Task: estimate the r²SCAN result for Mn at the Σ3 (111)[1-10] symmetric tilt grain boundary in fcc Cu (most stable site, one solute atom per 0.66 nm²).
Answer: d_min(Mn-Cu) at the Mn solute 2.55 Å, Bader charge of the Mn solute 0.70 e, Hirshfeld magnetic moment of the Mn solute 3.86 Bohr magnetons and Voronoi volume of the Mn solute 11.8 Å³